DFT results

baddeleyite-type hafnium dioxide, tungsten substituting for hafnium (W_Hf), charge -2, spin 1, about C1 symmetry, nucleus: O with 3 Hf at 2.14 to 2.20 Å and 1 W at 2.36 Å, 2.36 Å from the atom with the most spin
functional: r²SCAN on HSE06 geometries
remark: this charge is never the stable one
¹⁷O quadrupole coupling constant: -0.59 MHz
Voronoi spin population of the atom: 0.059 electrons

monoclinic gallia, arsenic substituting for oxygen (As_O), charge 0, spin 1/2, on the O site with 3 Ga at a mean 1.91 Å, about Cs symmetry, nucleus: O with 4 Ga at 1.84 to 2.19 Å, 2.94 Å from the atom with the most spin
functional: r²SCAN on HSE06 geometries
remark: this charge is never the stable one
¹⁷O quadrupole coupling constant: -2.24 MHz
Voronoi spin population of the atom: 0.029 electrons

alpha-quartz silicon dioxide, arsenic–arsenic complex (As_Si–As_Si), charge +1, spin 1/2, about C1 symmetry, nucleus: O with 1 Si at 1.66 Å and 1 As at 1.68 Å, 4.41 Å from the atom with the most spin
functional: r²SCAN on HSE06 geometries
remark: this charge is never the stable one
¹⁷O quadrupole coupling constant: -8.16 MHz
Voronoi spin population of the atom: 0.016 electrons

wurtzite ZnO (P63mc), Co on Zn's site, charge 0, spin 3/2, about C3v symmetry, nucleus: O with 4 Zn at 1.97 to 1.98 Å, 3.22 Å from the atom with the most spin
functional: r²SCAN on HSE06 geometries
¹⁷O quadrupole coupling constant: 0.07 MHz
Voronoi spin population of the atom: 0.002 electrons

hafnium orthosilicate (HfSiO4) (No. 141), vacancy–hydrogen complex (v_Hf–H_i), charge 0, spin 1/2, about C1 symmetry, nucleus: O with 1 Si at 1.63 Å and 2 Hf at 2.11 to 2.29 Å, 2.82 Å from the atom with the most spin
functional: r²SCAN on HSE06 geometries
remark: this charge is never the stable one
¹⁷O quadrupole coupling constant: 2.79 MHz
Voronoi spin population of the atom: 0.029 electrons

alpha-aluminium oxide, interstitial iron atom (Fe_i), charge +3, spin 1/2, about Ci symmetry, nucleus: O with 1 Fe at 1.89 Å and 4 Al at 1.90 to 2.14 Å, 1.89 Å from the atom with the most spin, mean of 2 alike
functional: HSE06
remark: the sign means little, as η is near 1
¹⁷O quadrupole coupling constant: -3.07 MHz
electric field gradient asymmetry parameter: 0.92

indium gallium zinc oxide (InGaZnO4) (No. 10), gold substituting for gallium (Au_Ga), Ga and Zn ordered in rows, charge +1, spin 1/2, about Cs symmetry, nucleus: O with 1 Ga at 1.85 Å, 1 Au at 1.99 Å and 1 Zn at 2.04 Å, 3.42 Å from the atom with the most spin, mean of 2 alike
functional: HSE06
remark: the sign means little, as η is near 1
¹⁷O quadrupole coupling constant: -7.45 MHz
electric field gradient asymmetry parameter: 1

monoclinic zirconium oxide (No. 14), arsenic substituting for zirconium (As_Zr), charge 0, spin 1/2, about C1 symmetry, nucleus: O with 1 As at 2.15 Å and 3 Zr at 2.18 to 2.33 Å, 2.15 Å from the atom with the most spin
functional: r²SCAN on HSE06 geometries
remark: this charge is never the stable one
¹⁷O quadrupole coupling constant: -3.89 MHz
Voronoi spin population of the atom: 0.171 electrons

hafnium zirconate (HfZrO4) (No. 7), carbon substituting for oxygen (C_O), polar orthorhombic phase, Hf and Zr in alternate (001) planes, charge -1, spin 1/2, on the O site with 2 Hf and 2 Zr at a mean 2.19 Å, about C1 symmetry, nucleus: O with 2 Zr at 2.13 to 2.25 Å and 2 Hf at 2.15 to 2.27 Å, 2.53 Å from the atom with the most spin
functional: r²SCAN on HSE06 geometries
remark: this charge is never the stable one
¹⁷O quadrupole coupling constant: -1.21 MHz
Voronoi spin population of the atom: 0.067 electrons

rutile titania (No. 136), fluorine substituting for oxygen (F_O), charge 0, spin 1/2, about Cs symmetry, nucleus: O with 3 Ti at 1.90 to 2.04 Å, 2.04 Å from the atom with the most spin
functional: DD-PBE0 on HSE06 geometries
remark: the sign means little, as η is near 1
¹⁷O quadrupole coupling constant: 1.33 MHz

alpha-quartz GeO2 (P3121), vacancy of Ge, charge -3, spin 1/2, about C1 symmetry, nucleus: O with 1 Ge at 1.77 Å, with the most spin
functional: r²SCAN on HSE06 geometries
remark: this charge is never the stable one
¹⁷O quadrupole coupling constant: -14.4 MHz
Voronoi spin population of the atom: 0.941 electrons